isolated Mg atom dissolved interstitially in a-C:H (H atomic fraction 36%), total charge 0, sample mean over the set of cells
functional: r²SCAN
remark: the glass is a bond-switching model
Bader net charge qB of Mg at the top of the migration barrier: 0.63 e
total spin moment at the transition state (TS) of the hop: 0.0 μ_B
nearest-neighbor distance of Mg at the transition state of migration: 2.14 Å
E_strain(TS) of the amorphous host, migration: 0.32 eV

PtAl2 (space group Fm-3m), Mg migration by the vacancy mechanism, on Al's site, paired with a vacancy of Al
functional: r²SCAN
q_Bader(Mg) at the transition state: 1.58 e
local magnetic moment on Mg in the transition state: 0 μ_B
relaxation volume ΔV_rel at the transition state: 0.6 Å³
shortest Mg–Pt separation in the transition-state geometry: 2.62 Å
shortest Mg–Al separation in the transition-state geometry: 2.97 Å

α-quartz silicon(IV) oxide, B-Mg pair (BSi–MgSi), charge -1, atom: Mg with 4 O at 1.83 to 2.03 Å, part of the defect
functional: r²SCAN
Mg Bader charge q (ground state): 1.67 e

clean MgO(100), surface Mg atom (bonded to 5 O, and to O of the adsorbate; level with the adsorbate-free surface's top heavy atom; one of 2 alike) beside intact adsorbed CoCp(CO)2, adsorbed at an areal density of 0.71/nm²
functional: r2SCAN on r2SCAN+rVV10 geometries
ground-state QTAIM charge of Mg: 1.68 e
Bader charge of Mg with the core hole (hole charge included): 2.28 e